DFT results

According to r2SCAN+rVV10, a CsPbCl$_3$ (110)/Na$_2$S$_5$ (110) stack has a work of separation of 0.42 J/m^2, a smallest cross-interface atomic separation of 2.62 Å and a dipole potential step across the interface of 0.63 eV.
According to r2SCAN+rVV10, a CdSnAs$_2$ (100)/AlSb (100) stack, lattice match 2 has a work of separation of 1.78 J/m^2, a min. cross-interface atomic distance of 2.47 Å and a potential energy step across the interfacial dipole layer of -0.72 eV.
According to r2SCAN+rVV10, Ni (111) in contact with TaN-terminated ε-TaN-structured TaN (11−21) has a work of separation of 3.38 J/m^2, a work of adhesion (limited to the metal's work of cohesion) of 3.38 J/m^2, a contact angle (CA) of 68 deg and a vertical distance across the interface of 1.93 Å.
According to r2SCAN+rVV10, a Bi$_2$Te$_3$ (0001)/BaAl$_2$O$_4$ (0001) stack has a work of separation of 0.35 J/m^2, a smallest cross-interface atomic separation of 3.04 Å and a dipole potential step across the interface of -0.32 eV.
At the r2SCAN+rVV10 level, a TaRu (110)/PdGe (101) stack shows a work of separation of 3.87 J/m^2, a smallest cross-interface atomic separation of 2.46 Å and a contact potential difference V$_{CPD}$ of -0.18 eV.
At the r2SCAN+rVV10 level, a rhombohedral LaAlO$_3$ (10-14)/Ga$_2$Se$_3$ (010) stack shows a work of separation of 1.29 J/m^2, a smallest cross-interface atomic separation of 1.86 Å and a dipole potential step across the interface of -0.88 eV.
According to r2SCAN+rVV10, a Zr$_3$AlN (021)/MgS (100) stack (remark: this method failed a lab check: work of separation) has a work of separation of 1.28 J/m^2.
According to r2SCAN+rVV10, P4/mmm NbIr(110) on P42/nmc HfO2(001) (remark: this method failed a lab check: work of separation) has a work of separation of 2.21 J/m^2.
At the r2SCAN+rVV10 level, a ZnTe (110)/BaAgP (10-12) stack shows a work of separation of 0.96 J/m^2, a smallest cross-interface atomic separation of 2.33 Å and a dipole potential step across the interface of 1.80 eV.
At the r2SCAN+rVV10 level, Pm-3m TmMg(100) on P-3m1 SrMg2As2(0001) (remark: this method failed a lab check: work of separation) shows a work of separation of 1.60 J/m^2.
At the r2SCAN+rVV10 level, Co (0001) in contact with LaInO$_3$ (100) (remark: this method failed a lab check: a work of adhesion's change between two substrates) shows a work of separation of 1.80 J/m^2, a work of adhesion (limited to the metal's work of cohesion) of 1.80 J/m^2 and a contact angle (CA) of 107 deg.
At the r2SCAN+rVV10 level, a CoSi$_2$ (111)/CaF$_2$ (111) stack (remark: this method failed a lab check: work of separation) shows a work of separation of 0.49 J/m^2.
At the r2SCAN+rVV10 level, a BeTe (110)/ZnSnP$_2$ (110) stack, lattice match 3 shows a work of separation of 0.59 J/m^2, a min. cross-interface atomic distance of 2.14 Å and a potential energy step across the interfacial dipole layer of -0.23 eV.
According to r2SCAN+rVV10, Ni (111) in contact with O-terminated PtCoO$_2$ (0001) has a work of separation of 3.30 J/m^2, a work of adhesion (limited to the metal's work of cohesion) of 3.30 J/m^2, a contact angle (CA) of 70 deg and a vertical distance across the interface of 1.84 Å.
According to r2SCAN+rVV10, P42/mnm ZnF2(110) on F-43m GaSb(110) has a work of separation of 0.35 J/m^2, a smallest cross-interface atomic separation of 2.10 Å and a dipole potential step across the interface of 0.72 eV.
At the r2SCAN+rVV10 level, a LaMg$_3$ (100)/ScNi$_2$ (100) stack shows a work of separation of 2.52 J/m^2, a smallest cross-interface atomic separation of 2.42 Å and a contact potential difference V$_{CPD}$ of -1.18 eV.
At the r2SCAN+rVV10 level, a LaSb (100)/MnF$_2$ (110) stack (remark: this method failed a lab check: work of separation) shows a work of separation of 0.82 J/m^2.
At the r2SCAN+rVV10 level, an YCuS$_2$ (100)/MgSe$_2$ (100) stack shows a work of separation of 0.52 J/m^2, a smallest cross-interface atomic separation of 2.62 Å and a dipole potential step across the interface of 0.12 eV.
At the r2SCAN+rVV10 level, a TiO$_2$ (110) [P4$_2$/mnm]/TiCoSb (110) stack shows a work of separation of 1.24 J/m^2, a smallest cross-interface atomic separation of 1.96 Å and a dipole potential step across the interface of 0.72 eV.
At the r2SCAN+rVV10 level, Pnma GeSe(100) on P212121 BaSiO3(001) shows a work of separation of 0.58 J/m^2, a smallest cross-interface atomic separation of 2.00 Å and a dipole potential step across the interface of 1.55 eV.
According to r2SCAN+rVV10, a NiAl (110)/In$_6$S$_7$ (100) stack (remark: this method failed a lab check: work of separation) has a work of separation of 1.41 J/m^2.
At the r2SCAN+rVV10 level, W (110) in contact with Ta$_3$N$_5$ (110) (remark: this method failed its lab check) shows a work of separation of 2.84 J/m^2, a work of adhesion (limited to the metal's work of cohesion) of 2.84 J/m^2 and a contact angle (CA) of 106 deg.
According to r2SCAN+rVV10, a TlBiS$_2$ (10-14)/TiCoSb (110) stack has a work of separation of 1.81 J/m^2, a smallest cross-interface atomic separation of 2.22 Å and a dipole potential step across the interface of -0.27 eV.
At the r2SCAN+rVV10 level, a K$_2$SnCl$_6$ (110)/NaCl (110) stack shows a work of separation of 0.17 J/m^2, a smallest cross-interface atomic separation of 2.70 Å and a dipole potential step across the interface of 0.56 eV.